{"compound": "Li2Na2HfTe4", "space_group": "C222", "method": "HISS", "calculated band gap [eV]": 3.66}